First-principles data

Q: What does r2SCAN give for Al-terminated C15 Al2Ca(111) with a flat, clean surface (slab cut with (Ca) as the second layer, 1.73 Å beneath the top one, primitive surface mesh) (remark: not checked against measurements)?
A: The fraction of electrons reflected into a different band is 0.29.

Q: What does r2SCAN give for fcc Al(111) with an ordered adlayer of one H atom per primitive surface cell (primitive surface cell) (remark: not checked against measurements; the layer's order was imposed; the layer has no moiré or disorder to scatter from)?
A: The fraction of electrons reflected into a different band is 0.11.

Q: What does r2SCAN give for hcp Ru(10-10) with a flat, clean surface (cut with its top layer 1.56 Å above the next, primitive surface cell) (remark: not checked against measurements)?
A: The fraction of electrons reflected into a different band is 0.36.

Task: estimate the r2SCAN result for Al/Pd-terminated B20 PdAl(210) with a flat, clean surface (cut with its top layer 0.21 Å above the next (Al/Pd) layer, primitive surface cell) (remark: not checked against measurements; leaves out conduction by topological surface states).
Answer: fraction of electrons reflected into a different band 0.40